At the r²SCAN level, Sc3MgNi4 (space group R-3m) shows a spectral width of the hyperbolic regime of 0.00 eV and an interband ε2 averaged over 800–2500 nm of 20.